First-principles data

With MVS, we obtain for Tl3In2Cl2Br3 (Cm, No. 8) (-2.4% biaxial strain parallel to (001)) a computed band gap of 1.7 eV.
Calculations on barium aluminum oxide (Ba2Al2O5) (C2/m, No. 12) with DFT-r2SCAN (remark: doubtful) yield a hole mass (harmonic mean over directions) of 2.866 m_e.
With r²SCAN-L, we obtain for yttrium zinc silicide (Y2ZnSi) (Amm2, No. 38) a density of states within about 0.2 eV of the Fermi level of 0.912 states/eV per atom and a mean Fermi velocity of 2.406 10⁵ m/s.
Calculations on the Ti-Pd compound TiPd2 (I4/mmm, No. 139) (-2% uniaxial deformation along [001]) with SOGGA11 yield a volume of 16 Å³ per atom.
With DFT-HSE06, we obtain for the Ba-Y compound Ba3Y (Fm-3m, No. 225) a volume of 54 Å³ per atom.
Calculations on aluminum antimonide (F-43m, No. 216) (+1.5% shear, axes [110] and [001]) with evGW0@r²SCAN yield a computed smallest direct gap of 2.534 eV. In the lab, unstrained AlSb (F-43m) shows a smallest direct gap of 2.22 eV (300 K).
Calculations on Zn3SnS2Se2 (Cmmm, No. 65) with DFT-PBEsol yield a lowest optical phonon at the zone centre (negative if imaginary) of -83.13 cm⁻¹.
With MACE-MPA-0 (machine-learned potential), we obtain for IrAlS (Pmn21) a bulk modulus of 113 GPa.
With SCAN+rVV10, we obtain for barium calcium selenide (Ba2CaSe3) (P-3m1, No. 164) a volume of 33 Å³ per atom.
Calculations on lutetium scandium tungsten oxide (Lu5ScWO12) (P1, No. 1) (keeping the YLu5WO12 lattice) with DFT-HSE06 yield a computed smallest direct gap of 4.553 eV.
Calculations on lithium barium gallium antimonide (LiBaGaSb2) (I-4m2, No. 119) with MACE-MPA-0 (machine-learned potential) yield an elastic constant C44 of 13.06 GPa, a Poisson's ratio (Hill average) of 0.311, a longitudinal speed of sound in a polycrystal of 2.983 km/s, a transverse speed of sound in a polycrystal of 1.561 km/s and an elastic Debye temperature of 170.0 K.
With DFT-PBEsol, we obtain for ruthenium monoboride (P63/mmc, No. 194) a resistivity at 300 K of 9 μΩ cm.
With DFT-PBEsol, we obtain for CsNaMg2P2 (P4mm) (remark: doubtful) a mean electronic relative permittivity of 6.796, a mean lattice thermal conductivity at 300 K of 1.870 W/(m K), a lattice thermal conductivity across the c axis at 300 K of 2.423 W/(m K), a lattice thermal conductivity along the c axis at 300 K of 0.765 W/(m K), a mean lattice thermal conductivity at 300 K with a single isotope of each element of 1.881 W/(m K) and a long-wavelength refractive index (mean over directions) of 2.607.
With DFT-HSE06, we obtain for BAlAs2 (Pmm2, No. 25) (-3% biaxial strain parallel to (001)) a volume of 17 Å³ per atom.
With WC, we obtain for the Nb-Mo-Al compound NbMo2Al (Ama2, No. 40) (remark: doubtful: it includes the strain energy of another functional's geometry) an energy of formation of -0.2 eV per atom.
With DFT-r2SCAN, we obtain for Sn3GeTe4 (P3m1, No. 156) (remark: doubtful: it includes the strain energy of another functional's geometry) an energy of mixing from GeTe and SnTe in the P3m1 structure of 5.529 meV/atom.
Calculations on In2Al2PBi3 (R3m) with r²SCAN+D3(BJ) yield a volume of 31 Å³ per atom.
With DFT-r2SCAN, we obtain for ZnPbF6 (R-3) a lowest optical phonon at the zone centre (negative if imaginary) of -150.6 cm⁻¹, a mean electronic relative permittivity of 3.377 and a long-wavelength refractive index (mean over directions) of 1.838.
With CAM-B3LYP, we obtain for strontium titanium zirconium oxide (Sr3Ti2ZrO9) (P-3m1, No. 164) a volume of 13 Å³ per atom.
With AM05, we obtain for Ge5C (P21, No. 4) (+4.5% uniaxial deformation along [010]) a density of states within about 0.4 eV of the Fermi level of 0.203 states/eV per atom.
With SOGGA, we obtain for the La-Ag-In compound LaAg4In (Cmmm, No. 65) an energy of formation of -0.2 eV per atom.
Calculations on tin fluoride (SnF3) (C2/m, No. 12) with r²SCAN+D3(BJ) yield a density of 5.754 g/cm³, a mean distance to the nearest neighbour of 2.057 Å, a lattice constant a of 5.128 Å, a lattice constant b of 6.474 Å, a lattice constant c of 6.135 Å and a β of the conventional cell of 95.18 °.
With DFT-r2SCAN, we obtain for ZrNbV4 (F-43m) a lowest optical phonon at the zone centre (negative if imaginary) of 154.2 cm⁻¹.
Calculations on SnZrICl5 (P1) with DFT-r2SCAN yield a mean electronic relative permittivity of 4.091 and a long-wavelength refractive index (mean over directions) of 2.023.